unsupported (101) nanosheet comprising 5 cationic layers of t-Hf0.5Zr0.5O2 (P42/nmc), orientation referred to a 3.6 Å × 3.6 Å × 5.2 Å cell, cation planes alternately Hf and Zr, 1 surface O per 45 Å² on each face replaced with 2 F apiece / one-shot HSE06 on r2SCAN+rVV10 orbitals and geometries (remark: not checked against measurements) / E_surf (mean of both faces, relative to the crystal and free HF and H2O at 0 K): 0.30 J/m2 / E − E_ref (ref.: bulk monoclinic P21/c with isolated HF and H2O at 0 K): 210.8 meV per cation / E_rel of the parent crystal (reference: bulk monoclinic P21/c): 125.9 meV per cation / reaction energy ΔEr of the pristine film with HF, releasing H2O, per O replaced by 2 F (negative if favourable): -2.471 eV / ionization potential change ΔI compared with the bare slab (bulk valence band top to vacuum level, both faces averaged): 0.78 eV
gas-phase dissociation SiH3(iPr-amd)⁻ → SiH3 + iPr-amd⁻, iPr-amd: N,N'-diisopropylacetamidinato / ωB97M-V//ωB97X-D3(BJ) (remark: not checked against measurements; the ion is at best metastable; a dipole-bound anion wouldn't show in this basis) / dissociation energy at 0 K: 1.29 eV
MgO (magnesium oxide), nitrogen on the oxygen site (N(O)), net charge +2, spin state S = 1/2, defect symmetry ~C2v / HSE06 hybrid DFT (remark: this charge is never the stable one) / N↑ − N↓ summed over all Mg atoms: 0.04 electrons / N↑ − N↓ summed over all N atoms: 0.72 electrons / N↑ − N↓ summed over all O atoms: 0.23 electrons
single Li atom on suspended single-layer 1H-WS2 with one V_S in the top face, adsorption minimum, atom coming from beneath the sheet / r2SCAN+rVV10 (remark: this method missed its lab check) / h above the central plane of the sheet: -3.04 Å
hydroxylated m-HfO2(-111) slab with 2.3 singly coordinated and 2.3 bridge-bonded OH groups per nm² of surface, surface O atom (bonded to H and Hf, and to Hf of the adsorbate; donating an H bond to Br; 0.1 Å above the adsorbate-free surface's top heavy atom) beside reacted HfBr4 (split into Br3Hf (on Hf and O) and Br (on Hf)), coverage = 0.76/nm2 / r2SCAN+rVV10 (remark: other products may be lower) / d_O-H: 1.00 Å / d_O-Hf: 2.14 Å / O(surface)-Hf(adsorbate) bond distance: 1.98 Å / H···Br hydrogen-bond length (as donor): 2.11 Å
H2 interstitial in amorphous Ga2O3, averaged over sites neighbouring voids / r2SCAN meta-GGA (remark: a learned potential made the glass; not checked against measurements) / minimum ΔE‡ for H2 → M–H + OH in one hop (charge state 0): 0.91 eV / E_mig of the lowest-barrier single jump of H2 at q = 0: 1.40 eV
amorphous oxide with a metal composition of In:Ga:Zn = 1:4:1, Ga atom (neighbours O at 1.83, 1.86 and 1.89 Å; H at 1.56 Å; nearest metal Zn at 2.99 Å; 1.56 Å from the defect) at interstitial H (charge -1; as H on metal; nearest metals Ga at 1.6 Å, Ga at 2.5 Å, In at 2.7 Å, Ga at 2.9 Å and Ga at 3.4 Å) / r2SCAN ΔSCF (remark: not checked against measurements; a learned potential made the glass; usually not the lowest form at this charge; without the cell's charged background, about 0.2 eV higher per unit of positive charge) / Ga 2p BE shift vs. mean Ga BE of the defect-free film: -0.38 eV
perovskite PbTiO3, (001) film at +2% biaxial strain, space group Amm2, pseudocubic axes a ≤ b, single domain at 0 K and fixed strain / DFT-LDA (remark: the same calculation in r2SCAN+rVV10 missed its lab check; the cell is polar, so this may be a frozen ferroelectric's response) / static relative permittivity εr (lowest principal value): 30.2 / second-largest principal static dielectric constant: 156 / largest principal zero-frequency dielectric constant: 380